Calculated properties

NaClF6 (R-3)
functional: PBE0-1/3
volume: 13.1 Å³ per atom

Fe3AlSi2 (P4/mmm)
functional: DFT-HSE06
volume: 10.4 Å³ per atom

In2Al3As3P2 (R3m), under 1.5 GPa pressure
functional: AM05
volume: 23.8 Å³ per atom

Mg8SeTe7 (P3m1)
functional: DFT-r2SCAN
volume: 32.8 Å³ per atom

LaNiAl (C2/m)
functional: DFT-r2SCAN
volume: 20.9 Å³ per atom

TiCuAl (P6_3/mmc)
functional: DFT (LDA)
volume: 13.9 Å³ per atom

CuPd2In3 (P4/mmm)
functional: DFT-HSE06
volume: 17.4 Å³ per atom

SrHgSi (P63/mmc)
functional: DFT-r2SCAN
volume: 26.2 Å³ per atom